Simulation summary

Formula, Symmetry, Functional, net magnetization [μ_B/atom]
Nb6C7, P-3m1, r²SCAN+rVV10, 0.00